First-principles data

Compound & Symmetry & System & Method & Remark & Result \\
\hline
TiNbMo(11$\bar{2}$0) slab & P3m1 & 11.2 Å thick & rVV10 & - & density of states N(E) averaged over approximately E$_F$ ± 0.2 eV 1.221 states/eV per atom \\
BaCa$_4$Zn & P4/mmm & - & DFT (PBEsol) & - & density of states N(E) averaged over approximately E$_F$ ± 0.2 eV 1.271 states/eV per atom; Hill-averaged shear modulus G$_H$ 10.78 GPa; Young's modulus (Voigt–Reuss–Hill average) 27.11 GPa; elastic tensor component C$_{11}$ 38.31 GPa; elastic tensor component C$_{12}$ 4.83 GPa; elastic tensor component C$_{13}$ 13.76 GPa \\
HfTiCu$_3$(100) slab & P4/nmm & 9.5 Å thick & DFT (LDA) & - & density of states N(E) averaged over approximately E$_F$ ± 0.2 eV 0.734 states/eV per atom \\
FeCo$_6$Ni$_2$ & - & (001) slab, slab thickness of about 10 Å, indexed in the ordered cell, Co atoms nearest the surface replaced with Mn & DFT (r2SCAN) & - & density of states N(E) averaged over approximately E$_F$ ± 0.2 eV 0.799 states/eV per atom; spin polarization near E$_F$ -62.98 %; max. atomic spin moment m$_s$ 3.813 μ_B \\
Ca$_2$AuGa(110) slab & P4/mmm & 7.6 Å thick & mBEEF & - & density of states N(E) averaged over approximately E$_F$ ± 0.2 eV 0.705 states/eV per atom \\
CaZn$_2$GaAl(100) slab & Imm2 & 6.1 Å thick & r²SCAN+rVV10 & - & density of states N(E) averaged over approximately E$_F$ ± 0.2 eV 0.524 states/eV per atom \\
CaRhBi(010) slab & Pnma & 9.3 Å thick & DFT (r2SCAN) & - & density of states N(E) averaged over approximately E$_F$ ± 0.2 eV 0.673 states/eV per atom \\
Hf$_2$Te$_3$(100) slab & P2$_1$/m & 13.9 Å thick & r²SCAN+SOC & doubtful & density of states N(E) averaged over approximately E$_F$ ± 0.2 eV 0.224 states/eV per atom \\